DFT results

| Compound | Case | Method | Remark | Result |
|---|---|---|---|---|
| gas-phase dissociation guan⁻ → CH3CHNC(N(CH3)2)NCH(CH3)2⁻ + CH3 | parent molecule: the neutral radical of the N,N'-diisopropyl-2-dimethylamidoguanidinato ligand | ωB97M-V//ωB97X-D3(BJ) | not checked against measurements | dissociation energy at 0 K 3.04 eV |
| CH3C(C)NCCH* fragmentation step giving CH3C(C)NC* + CH* on a CoSi(100) slab with an Co/Si mixed termination | - | r2SCAN+rVV10//rev-vdW-DF2 | the same calculation in rev-vdW-DF2 missed its lab check; the slab's lower magnetic state isn't used | activation barrier from the adsorbed reactant 1.30 eV |
| Ir(111)-(2×2) with 0.25 ML of O in fcc sites | surface Ir atom (bonded to 9 Ir, and to F of the adsorbate; 1.3 Å below the adsorbate-free surface's top heavy atom) beside intact adsorbed hexafluorobutadiene, surface coverage 0.98 nm⁻² | RPBE ΔSCF on r2SCAN+rVV10 geometries | its lab check passed, but had no case like this; at best metastable, as a reacted form is lower; a bond of the surface opens | core-level Ir 4f7/2 binding energy (from the Fermi level, calibrated to one measured line) 60.56 eV; core-level Ir 4f7/2 binding-energy shift (relative to the substrate's own line) -0.25 eV |
| baddeleyite-type HfO2 | Va(O)–C(O) center, most stable configuration on the diffusion path | DFT (PBEsol) | not checked against measurements | relaxation volume (charge 0) 5.5 Å³ |
| (101) face of alpha-cristobalite SiO2 carrying 4.9 hydroxyls per square nanometre as single silanols | surface O atom (bonded to Si, and to Si of the adsorbate; level with the adsorbate-free surface's top heavy atom) beside the adsorbed product of the step O-SiMe2(NMe2)* + O3 → O-SiMe2(NMeCH2-OOOH)* (earlier: SiMe2(NMe2)2 binds at O-H and loses NMe2 as HNMe2), surface coverage 0.61 nm⁻² | r2SCAN on r2SCAN+rVV10 geometries | the product may have lower forms | Bader charge of O (ground state) -1.63 e; Bader charge of O (with the core hole, counting its charge) -0.91 e |
| reaction in which H2O2 oxidizes the Si-Si bond of the silicon model cluster Si(OH)3-SiH3 in water | 3 additional explicit water molecules, 1 M etchant, stepwise oxidation | DLPNO-CCSD(T)/CBS//B3LYP-D4 plus ωB97M-V/SMD solvation | this method missed its lab check | Gibbs energy barrier at 25 °C (largest rise from the reactants or any minimum reached first) 100.8 kJ/mol; log10 of the Eyring rate per bond in s⁻¹ (25 °C, 1 mol/L of etchant) -4.9 |
| bare Si0.5Ge0.5(100) in the p(2×2) buckled-dimer reconstruction | C atom (in C4H12NSi; bonded to 3 H and N; one of 2 alike) of reacted SiMe2(NMe2)2 (split into C4H12NSi (on Ge and Si) and C2H6N (on Si)), surface coverage 0.82 nm⁻² | r2SCAN ΔSCF on r2SCAN+rVV10 geometries | not checked against measurements; one random arrangement of the alloy; other products may be lower | core-level C 1s binding-energy shift (relative to C bonded to 3 H and N in gaseous SiMe2(NMe2)2) -0.04 eV; initial-state part of the C 1s shift (relative to C bonded to 3 H and N in gaseous SiMe2(NMe2)2) 1.98 eV; final-state (screening) part of the C 1s shift (relative to C bonded to 3 H and N in gaseous SiMe2(NMe2)2) -2.02 eV |
| HfO2 (amorphous) between the (111) faces of two platinum electrodes | O atom (bonded to 4 Hf at 2.07 to 2.37 Å; 3.1 Å into the amorphous HfO2 from the electrode's outer plane) in a stack | r2SCAN ΔSCF | atoms' shifts narrowly missed their lab check; one small model of the interface; the stack has a lower, rebuilt form; the shift's zero is unsure by a few tenths of an eV | core-level O 1s binding-energy shift (relative to the mean line 3 to 5.5 Å from the metal in the amorphous HfO2) 0.18 eV |
| silicon (100) surface (2×1) whose dimers each carry one hydrogen atom and one OH group, with all the groups on the same side of the row | C atom (bonded to 2 H, C and Ga; one of 3 alike) of intact adsorbed GaEt3, surface coverage 0.85 nm⁻² | r2SCAN ΔSCF on r2SCAN+rVV10 geometries | its lab check passed, but had no case like this | core-level C 1s binding energy (from the vacuum level of the adsorbate-free surface, calibrated to one measured line) 287.56 eV |
| Ga1 N1 | Va(Ga)–Si(Ga) center, charge -1, spin 1/2, about C1 symmetry, nucleus: Ga with 4 N at 1.92 to 1.96 Å, 1.92 Å from the atom with the most spin, the lower in isotropic coupling's size of 2 such | HSE06 hybrid DFT | - | quadrupole coupling eQVzz/h of ⁶⁹Ga 14.4 MHz; field-gradient asymmetry η 0.22; net spin on the atom (in its Voronoi cell) -0.005 electrons; net s spin on the atom (in its PAW sphere) -0.006 electrons; net p spin on the atom (in its PAW sphere) -0.012 electrons; net d spin on the atom (in its PAW sphere) 0.009 electrons |
| gas-phase dissociative ionization e⁻ + Mo(PhEt)2 → Mo(PhEt)⁺ + PhEt + 2 e⁻ | PhEt: ethylbenzene | r2SCAN-D4//ωB97X-D3(BJ) | not checked against measurements | thermochemical threshold energy at 0 K 9.33 eV |
| reaction [Al(C6H4O2)(H2O)4]⁺(aq) ⇌ [Al(C6H4O2)(OH)(H2O)3](aq) + H⁺(aq) | ligand, in any protonation state: catecholate | ωB97M-V/SMD//B3LYP-D4 with no outer waters and a literature proton hydration energy | this method missed its lab check; the method's mean absolute error on like measurements is 4.1 log units | pKa at 25 °C 1.3; standard Gibbs energy of reaction at 25 °C 7.4 kJ/mol |